Computed values

AgCuS₆ in C2/m, #12 by r2SCAN+D3(BJ) -> volume 20.9 A^3/atom